[r2SCAN] monoclinic gallium oxide, Pb atom occupying a Ga lattice site (PbGa), +1 charge state, on the gallium site with 6 oxygen neighbors between 1.94 and 2.07 Å (remark: such values missed their lab check, which had only other elements): initial-state contribution to the Ga 2p XPS binding-energy shift from the pristine crystal, averaged over 2 atoms 3.1 Å from the defect centre = 0.43 eV, initial-state contribution to the Ga 2p XPS binding-energy shift from the pristine crystal, averaged over 2 atoms 3.2 Å from the defect centre = 0.44 eV, gallium 2p initial-state chemical shift in binding energy, referenced to the perfect lattice and averaged over the 2 atoms in the lower-valued of 2 distinct sets lying 3.4 Å from the centre of the defect = 0.39 eV, initial-state ΔEB(Ga 2p) w.r.t. perfect crystal (avg. of 2 atoms at r = 3.4 Å from defect center, higher-valued of 2 site types at this r) = 0.46 eV